1. Zr4NiP (P4/mcc), r2SCAN structure: HSE06 + Boltzmann transport with a constant mean free path (remark: not checked against measurements) three-axis-averaged transverse orbital Δρ/ρ(0) at Bℓ = 100 T nm (ℓ the mean free path) 4.9 %, three-axis-averaged transverse orbital Δρ/ρ(0) at Bℓ = 1000 T nm (ℓ the mean free path) 110 %, orbital magnetoresistance with field parallel to current (average of three axes, B times mean free path = 100 T nm) 2.1 %, orbital magnetoresistance with field parallel to current (average of three axes, B times mean free path = 1000 T nm) 31 %
2. Li2PdGa (F-43m), r2SCAN-relaxed structure: PBEsol + Boltzmann transport with a constant mean free path (remark: not checked against measurements) three-axis-averaged transverse orbital Δρ/ρ(0) at Bℓ = 100 T nm (ℓ the mean free path) 0.38 %, three-axis-averaged transverse orbital Δρ/ρ(0) at Bℓ = 1000 T nm (ℓ the mean free path) 17 %, orbital magnetoresistance with field parallel to current (average of three axes, B times mean free path = 100 T nm) 0.17 %, orbital magnetoresistance with field parallel to current (average of three axes, B times mean free path = 1000 T nm) 6.2 %
3. ScAg2 (I4/mmm), r2SCAN-relaxed structure: HSE06 + Boltzmann transport with a constant mean free path (remark: not checked against measurements) three-axis-averaged transverse orbital Δρ/ρ(0) at Bℓ = 100 T nm (ℓ the mean free path) 0.41 %, three-axis-averaged transverse orbital Δρ/ρ(0) at Bℓ = 1000 T nm (ℓ the mean free path) 17 %, orbital magnetoresistance with field parallel to current (average of three axes, B times mean free path = 100 T nm) 0.24 %, orbital magnetoresistance with field parallel to current (average of three axes, B times mean free path = 1000 T nm) 10 %
4. Hf2InC MAX phase (P63/mmc), r2SCAN structure: PBEsol + Boltzmann transport with a constant mean free path (remark: not checked against measurements) three-axis-averaged transverse orbital Δρ/ρ(0) at Bℓ = 100 T nm (ℓ the mean free path) 1.3 %, three-axis-averaged transverse orbital Δρ/ρ(0) at Bℓ = 1000 T nm (ℓ the mean free path) 51 %, orbital magnetoresistance with field parallel to current (average of three axes, B times mean free path = 100 T nm) 0.23 %, orbital magnetoresistance with field parallel to current (average of three axes, B times mean free path = 1000 T nm) 4.7 %
5. BaCd2 (Imma), r2SCAN structure, axes a < b < c: r2SCAN + spin-orbit coupling + Boltzmann transport with a constant mean free path (remark: not checked against measurements) three-axis-averaged transverse orbital Δρ/ρ(0) at Bℓ = 100 T nm (ℓ the mean free path) 4.1 %, three-axis-averaged transverse orbital Δρ/ρ(0) at Bℓ = 1000 T nm (ℓ the mean free path) 88 %, orbital magnetoresistance with field parallel to current (average of three axes, B times mean free path = 100 T nm) 1.9 %, orbital magnetoresistance with field parallel to current (average of three axes, B times mean free path = 1000 T nm) 27 %
6. rock-salt YTe, r2SCAN-relaxed structure: HSE06 + Boltzmann transport with a constant mean free path (remark: not checked against measurements; without dispersion, so weakly bound layers or chains may lie too far apart; the lattice has imaginary phonons at 295 K in one or more functionals) three-axis-averaged transverse orbital Δρ/ρ(0) at Bℓ = 100 T nm (ℓ the mean free path) 0.87 %, three-axis-averaged transverse orbital Δρ/ρ(0) at Bℓ = 1000 T nm (ℓ the mean free path) 14 %, orbital magnetoresistance with field parallel to current (average of three axes, B times mean free path = 100 T nm) 0.49 %, orbital magnetoresistance with field parallel to current (average of three axes, B times mean free path = 1000 T nm) 3.3 %
7. B2 ZrRu, r2SCAN-relaxed structure: LAK + Boltzmann transport with a constant mean free path (remark: not checked against measurements) three-axis-averaged transverse orbital Δρ/ρ(0) at Bℓ = 100 T nm (ℓ the mean free path) 0.73 %, three-axis-averaged transverse orbital Δρ/ρ(0) at Bℓ = 1000 T nm (ℓ the mean free path) 36 %, orbital magnetoresistance with field parallel to current (average of three axes, B times mean free path = 100 T nm) 0.051 %, orbital magnetoresistance with field parallel to current (average of three axes, B times mean free path = 1000 T nm) 1.0 %
8. Pd5InSe (P4/mmm), r2SCAN structure: PBEsol + Boltzmann transport with a constant mean free path (remark: not checked against measurements) three-axis-averaged transverse orbital Δρ/ρ(0) at Bℓ = 100 T nm (ℓ the mean free path) 1.3 %, three-axis-averaged transverse orbital Δρ/ρ(0) at Bℓ = 1000 T nm (ℓ the mean free path) 37 %, orbital magnetoresistance with field parallel to current (average of three axes, B times mean free path = 100 T nm) 0.74 %, orbital magnetoresistance with field parallel to current (average of three axes, B times mean free path = 1000 T nm) 17 %
9. HfNi3 (P63/mmc), r2SCAN structure: HSE06 + Boltzmann transport with a constant mean free path (remark: not checked against measurements) three-axis-averaged transverse orbital Δρ/ρ(0) at Bℓ = 100 T nm (ℓ the mean free path) 1.3 %, three-axis-averaged transverse orbital Δρ/ρ(0) at Bℓ = 1000 T nm (ℓ the mean free path) 49 %, orbital magnetoresistance with field parallel to current (average of three axes, B times mean free path = 100 T nm) 0.34 %, orbital magnetoresistance with field parallel to current (average of three axes, B times mean free path = 1000 T nm) 7.8 %
10. Pd2PbBi (Cmc21), r2SCAN structure, axes b < a < c: r2SCAN + spin-orbit coupling + Boltzmann transport with a constant mean free path (remark: not checked against measurements) three-axis-averaged transverse orbital Δρ/ρ(0) at Bℓ = 100 T nm (ℓ the mean free path) 3.6 %, three-axis-averaged transverse orbital Δρ/ρ(0) at Bℓ = 1000 T nm (ℓ the mean free path) 59 %, orbital magnetoresistance with field parallel to current (average of three axes, B times mean free path = 100 T nm) 1.5 %, orbital magnetoresistance with field parallel to current (average of three axes, B times mean free path = 1000 T nm) 20 %
11. rock-salt YAs, r2SCAN-relaxed structure: r2SCAN + Boltzmann transport with a constant mean free path (remark: not checked against measurements) three-axis-averaged transverse orbital Δρ/ρ(0) at Bℓ = 100 T nm (ℓ the mean free path) 2.5 %, three-axis-averaged transverse orbital Δρ/ρ(0) at Bℓ = 1000 T nm (ℓ the mean free path) 130 %, orbital magnetoresistance with field parallel to current (average of three axes, B times mean free path = 100 T nm) 0.20 %, orbital magnetoresistance with field parallel to current (average of three axes, B times mean free path = 1000 T nm) 1.9 %
12. LuNi4As2 (P42/mnm), r2SCAN-relaxed structure: LAK + Boltzmann transport with a constant mean free path (remark: not checked against measurements) three-axis-averaged transverse orbital Δρ/ρ(0) at Bℓ = 100 T nm (ℓ the mean free path) 3.1 %, three-axis-averaged transverse orbital Δρ/ρ(0) at Bℓ = 1000 T nm (ℓ the mean free path) 57 %, orbital magnetoresistance with field parallel to current (average of three axes, B times mean free path = 100 T nm) 1.5 %, orbital magnetoresistance with field parallel to current (average of three axes, B times mean free path = 1000 T nm) 21 %
13. Y6Pt13Al4 (Im-3m), r2SCAN-relaxed structure: r2SCAN + spin-orbit coupling + Boltzmann transport with a constant mean free path (remark: not checked against measurements) three-axis-averaged transverse orbital Δρ/ρ(0) at Bℓ = 100 T nm (ℓ the mean free path) 2.0 %, three-axis-averaged transverse orbital Δρ/ρ(0) at Bℓ = 1000 T nm (ℓ the mean free path) 56 %, orbital magnetoresistance with field parallel to current (average of three axes, B times mean free path = 100 T nm) 1.1 %, orbital magnetoresistance with field parallel to current (average of three axes, B times mean free path = 1000 T nm) 30 %
14. LiRhIn2 (Fm-3m), r2SCAN-relaxed structure: PBEsol + Boltzmann transport with a constant mean free path (remark: not checked against measurements) three-axis-averaged transverse orbital Δρ/ρ(0) at Bℓ = 100 T nm (ℓ the mean free path) 0.56 %, three-axis-averaged transverse orbital Δρ/ρ(0) at Bℓ = 1000 T nm (ℓ the mean free path) 16 %, orbital magnetoresistance with field parallel to current (average of three axes, B times mean free path = 100 T nm) 0.28 %, orbital magnetoresistance with field parallel to current (average of three axes, B times mean free path = 1000 T nm) 10 %
15. pyrite-type PdSb2, r2SCAN-relaxed structure: PBEsol + Boltzmann transport with a constant mean free path (remark: not checked against measurements) three-axis-averaged transverse orbital Δρ/ρ(0) at Bℓ = 100 T nm (ℓ the mean free path) 3.6 %, three-axis-averaged transverse orbital Δρ/ρ(0) at Bℓ = 1000 T nm (ℓ the mean free path) 110 %, orbital magnetoresistance with field parallel to current (average of three axes, B times mean free path = 100 T nm) 0.94 %, orbital magnetoresistance with field parallel to current (average of three axes, B times mean free path = 1000 T nm) 12 %
16. Lu2Pd2In (P4/mbm), r2SCAN-relaxed structure: HSE06 + Boltzmann transport with a constant mean free path (remark: not checked against measurements) three-axis-averaged transverse orbital Δρ/ρ(0) at Bℓ = 100 T nm (ℓ the mean free path) 3.3 %, three-axis-averaged transverse orbital Δρ/ρ(0) at Bℓ = 1000 T nm (ℓ the mean free path) 55 %, orbital magnetoresistance with field parallel to current (average of three axes, B times mean free path = 100 T nm) 1.2 %, orbital magnetoresistance with field parallel to current (average of three axes, B times mean free path = 1000 T nm) 13 %